First-principles data

With PBEsol, we obtain for tetragonal Pd2NiIn [P4/mmm] a bulk modulus of 172 GPa.